{"compound": "Ni₂Si", "space_group": "Pnma", "system": "carbon displaced off-center from the nickel lattice site, Wyckoff 4c site of Ni, shortest interatomic distance 2.29 Å (to Si)", "method": "RPBE + defect scattering theory", "remark": "not checked against measurements", "isotropic average of the dilute-limit defect resistivity per at.% [μΩ cm per at.%]": 34.5}
{"compound": "(1̄11) facet of monoclinic HfO₂ hydroxylated to 2.3 terminal and 2.3 bridging OH sites per nm²", "system": "band of the skeletal bend at Hf bonded to F and six O (mixed with the W-O stretch of O bonded to three Hf and W; the highest in wavenumber of 4 such; one mode per cell) at the reacting site after the step O-H* + WF6 → O-WF5* + HF, supercell cross-section 1.3 nm²", "method": "DFT-PBEsol", "remark": "not checked against measurements; the product may have lower forms; rough, from few k-points", "total in-plane IR intensity per cell (both components added) [km/mol]": 16}
{"compound": "O-doped Σ9 (221)[11̄0] symmetric tilt grain boundary of fcc Rh", "system": "1 solute atom per 0.87 nm²", "method": "RPBE", "remark": "only its sign in r2SCAN was checked against measurements", "solute-induced change in the work of separation per solute atom in the Rice-Wang model, lowest-energy site on either fracture surface (negative = embrittling) [eV]": -2.39}
{"compound": "the reaction Mo(NH3)Cl3* → MoCl3* + NH3* on Mo/N-terminated β-Mo2N(001)", "method": "RPBE//rev-vdW-DF2", "remark": "the barrier may be far too high, as the path may not begin at the reactant's lowest pose", "transition-state energy relative to the adsorbed reactant [eV]": 0.91}
{"compound": "Ti(CH₃NCH₂)(a) → Ti(a) + CH₃NCH₂(a) on the Al₃Ti(110) surface terminated by Al", "method": "optB88-vdW//rev-vdW-DF2", "remark": "the same calculation in rev-vdW-DF2 missed its lab check", "transition-state energy relative to the adsorbed reactant [eV]": 1.36}
{"compound": "1,3-dimethylimidazol-2-ylidene adsorbed on amorphous SiO2 with 2.1 OSiMe3 and 2.1 OH per nm²", "system": "non-dissociative adsorption, θ = 0.69 nm⁻²", "method": "HSE06-D3//r²SCAN+rVV10", "remark": "not checked against measurements; distant slab atoms move, so it may depend on the cell's size; one small patch, and a learned potential made the glass; the surface is metastable, as it has a lower form; at best metastable, as a reacted form is lower in r2SCAN+rVV10; a bond of the surface opens", "adsorption energy (negative if bound) [eV]": -0.70}
{"compound": "bare W(110) surface", "system": "reaction Hf(NMe2)4 → C8H23HfN4* + H* (by C-H scission; Hf(NMe2)4 = tetrakis(dimethylamido)hafnium) at a full inhibitor layer of 2,2,6,6-tetramethyl-3,5-heptanedione (enol) (bound by Hthd → C11H19O2* + ½ H2; 1.3 per nm²), A = 1.48 nm², P = 10 Pa", "method": "transition-state theory on rev-vdW-DF2//r²SCAN+rVV10", "remark": "not checked against measurements; other bonds change too; with estimated vibrations", "log10 of the rate constant of the reverse reaction in s⁻¹ at 250 °C": 5.2}
{"compound": "the gas-phase dissociative ionization e⁻ + OsF6 → OsF5 + F⁺ + 2 e⁻", "method": "PBE0-D3(BJ)//ωB97X-D3(BJ)", "remark": "not checked against measurements", "E_th (thermochemical, 0 K) [eV]": 20.82}
{"compound": "organosilicate glass (SiCOH) with CH3/Si = 1/3 (Si₃₀C₁₀O₅₅H₃₀ model)", "system": "reaction Si-O + NH3 → Si-NH2 + H-O of one molecule with one Si-O bond, in the transition-state structure for one 1.62 Å bond of the attacked SiO4 unit, selected for a low-energy TS, the leaving O bridging 2 Si at an angle of 122°", "method": "r²SCAN+rVV10", "remark": "the glass is a bond-switching model", "magnitude of the imaginary frequency with all other glass atoms fixed [cm^-1]": 754, "distance between the attacked Si and the leaving O [Å]": 2.04, "distance between the attacked Si and the N of the molecule [Å]": 1.82, "distance between the attacking molecule's nitrogen and the transferring hydrogen [Å]": 1.37, "separation between the departing oxygen and the hydrogen being transferred [Å]": 1.13}
{"compound": "otherwise H-terminated Si(110)", "system": "reaction BH2* + H* → BH* + H2(g) (elimination from an adsorbed fragment; the group's H leaves with the other site's H, and its B atom bonds to that site) at two bonded surface atoms (Si-BH2 and Si-H), slab area 1.25 nm² per cell", "method": "transition-state theory on rev-vdW-DF2//r²SCAN+rVV10", "remark": "not checked against measurements; an unconfirmed saddle", "log₁₀(k/s⁻¹) for barrier crossing at 400 °C": 0.6, "log₁₀(k/s⁻¹) for barrier crossing at 600 °C": 3.8, "log₁₀(k/s⁻¹) for barrier crossing at 800 °C": 5.8, "log₁₀(k/s⁻¹) for barrier crossing at 1000 °C": 7.2}
{"compound": "beta-Si₃N₄", "system": "O–Si complex (Oᵢ–Si_N), charge 0, spin 1/2, on the N site with 3 Si at a mean 1.74 Å, about C1 symmetry, nucleus: Si with 1 N at 2.07 Å and 1 Si at 2.27 Å, part of the defect and with the most spin", "method": "DFT-HSE06", "remark": "this charge is never the stable one; the isotropic part lacks core polarization", "²⁹Si Fermi contact term [MHz]": 19.2, "²⁹Si anisotropic HFCC A_aniso (A∥ = A_iso + 2A_aniso) [MHz]": -85.5}
{"compound": "amorphous InGaZnO4 (cooled at 270 K/ps)", "system": "In atom (with a share of the trapped electrons; neighbours O at 2.10, 2.24, 2.26 and 2.38 Å; nearest metal In at 2.95 Å; 2.73 Å from the defect) at an O vacancy holding one H (charge -1; as H on metal; the missing O was bonded to 2 In and 1 Ga; nearest metals Ga at 1.6 Å, In at 2.1 Å, In at 2.7 Å, Ga at 3.5 Å and Ga at 3.6 Å)", "method": "HSE06 on r²SCAN geometries", "remark": "such values missed their lab check, which had only other elements; a learned potential made the glass; it may ionize in a larger cell; metals trap two of the electrons, and in HSE06 such forms are almost never as stable as charge +1", "¹¹⁵In quadrupole coupling C_Q (eQV_zz/h) [MHz]": -196, "electric field gradient asymmetry parameter": 0.54}
{"compound": "ZB GaAs", "system": "B substituting for Ga (B_Ga), charge 0, Td symmetry, local vibrational mode: the only one, 3-fold degenerate", "method": "PBEsol at r²SCAN's lattice", "vibrational wavenumber in the harmonic approximation using a cell with 64 sites and a single k point [cm^-1]": 506}
{"compound": "CH₃CCH(a) → CH₃C(a) + CH(a) at the Si-terminated Mo₃Si(110) surface", "method": "r²SCAN+rVV10//rev-vdW-DF2", "remark": "not checked against measurements", "reaction energy for separately adsorbed reactants and products [eV]": 0.55}
{"compound": "bare Mo(110) surface", "system": "HfCl4 adsorbed on a full inhibitor layer of acetic acid (bound by AcOH → C2H3O* + O* + ½ H2; 3.9 per nm²), simulation cell cross-section 1.54 nm²", "method": "transition-state theory on r²SCAN+rVV10", "remark": "not checked against measurements; with estimated vibrations", "Arrhenius activation energy of molecular desorption at 250 °C [eV]": 1.73, "log10(A_des / s⁻¹) for molecular desorption at 250 °C": 17.1, "log10 k_des (k_des in s⁻¹) for desorption of the intact molecule at 150 °C": -3.5, "log10 k_des (k_des in s⁻¹) for desorption of the intact molecule at 250 °C": 0.5, "log10 k_des (k_des in s⁻¹) for desorption of the intact molecule at 350 °C": 3.1}
{"compound": "zinc-blende BN", "system": "Sb substituting for B (Sb_B), 1 × 10²⁰ neutral defects per cubic centimeter", "method": "PBEsol (partly with r²SCAN force constants) + T-matrix and Boltzmann transport", "remark": "the same calculation in r2SCAN missed its lab check; from a small supercell, whose images affect the defect strongly", "κ_L (300 K, defect mass perturbation only) [W/(m K)]": 335, "lattice thermal conductivity κ_L at 300 K including only the force-constant perturbation of the defect [W/(m K)]": 343}
{"compound": "TaSi₂", "space_group": "P6₂22", "system": "Ru substituting for Ta (Ru_Ta), chemical potentials bounded by the elemental phases or spontaneous vacancy formation, competing compounds not considered", "method": "RPBE on r²SCAN geometries", "remark": "not checked against measurements", "E_sol(Ru), Ta-rich, μ_Ru = E_bulk(Ru) [eV]": 0.68, "E_sol(Ru), Si-rich, μ_Ru = E_bulk(Ru) [eV]": -0.66}
{"compound": "Al₃Sc", "space_group": "Pm3̄m", "system": "N interstitial (Nᵢ), most stable position, N coordination: 4 Al + 2 Sc, N source: N₂(g)", "method": "RPBE on rescaled r²SCAN geometries", "remark": "not checked against measurements", "solution energy E_sol excluding zero-point energy [eV]": -0.11, "dissolution energy with r2SCAN zero-point correction [eV]": -0.10}
{"compound": "pristine Cu(111)", "system": "I atom (bonded to 3 Cu of the surface) of reacted SiH2I2 (split into H2ISi (on Cu) and I (on Cu)), surface concentration Γ = 1.14 nm⁻²", "method": "PBEsol ΔSCF on r²SCAN+rVV10 geometries", "remark": "its lab check passed, but had no case like this; other products may be lower", "I 3d5/2 core-level binding energy (CLBE, Fermi-level reference, aligned to one measured peak) [eV]": 619.45}
{"compound": "wurtzite AlN with Mg on 8.33% of the cation sites and Zr on 8.33% of the cation sites", "system": "(0001) film at +3% biaxial strain, one quasi-random Al40Mg4Zr4N48 cell", "method": "DFT-PBEsol", "remark": "the same calculation in r2SCAN+rVV10 missed its lab check", "ε_∞ perpendicular to c": 5.06, "high-frequency dielectric constant parallel to the c axis": 5.37}
{"compound": "amorphous SiCN:H with a hydrogen content of 39 at.% (simulation cell Si₃₆N₂₂C₂₈H₅₄)", "system": "reaction Si-CH3 + HBr → Si-Br + CH4 of one molecule with one Si-CH3 bond, a single typical 1.86 Å bond between the attacked Si (bound to 2 N, 2 C) and the leaving C (bound to 3 H, 1 Si, angles to the bond 110°, 111°, 112°)", "method": "r²SCAN+rVV10", "remark": "barely checked against measurements; the glass is a bond-switching model; probably about 0.2 eV too low, to judge by coupled cluster on molecules", "reaction barrier measured from the free molecule and the empty glass [eV]": 1.05, "barrier height from the molecule's lowest-energy configuration adjacent to the bond [eV]": 1.32}
{"compound": "product complex of the vapor-phase ligand redistribution ZrCl₄ + Si₂H₆ → ZrHCl₃ + SiH₃SiH₂Cl", "system": "total electron spin 0", "method": "ωB97X-D3(BJ)", "entropy with respect to the infinitely separated reactants (298 K, 1 bar) [J/(mol K)]": -153.6, "zirconium–silicon interatomic distance for the additional bond joining the reactants [Å]": 3.23, "Zr-Si Mayer bond order (extra bond between the reactants)": 0.19, "zirconium–hydrogen interatomic distance for the additional bond joining the reactants [Å]": 2.25, "Zr-H Mayer bond order (extra bond between the reactants)": 0.17, "Hirshfeld group charge Q of the atoms originating from the first reactant [e]": -0.10}
{"compound": "Cu₅Sn₂Te₇", "space_group": "C2", "system": "structure optimized with r2SCAN, axes chosen so that a > c > b", "method": "LAK", "remark": "without dispersion, so weakly bound layers or chains may lie too far apart", "average Fermi velocity [×10⁵ m/s]": 4.67}
{"compound": "amorphous In-Zn oxide (In:Zn = 1:3)", "system": "Zn atom (bonded to 3 O; to 4 O without the defect; 2.89 Å from the defect) at an O vacancy holding one H (charge -1; as H on metal; the missing O was bonded to 1 In and 3 Zn; nearest metals Zn at 1.5 Å, Zn at 1.7 Å, Zn at 1.8 Å, Zn at 2.6 Å and Zn at 2.9 Å)", "method": "LAK on r²SCAN geometries", "remark": "such values missed their lab check; a learned potential made the glass; metals trap two of the electrons, and in HSE06 such forms are almost never as stable as charge +1", "zinc-67 quadrupolar coupling C_Q [MHz]": 46.7}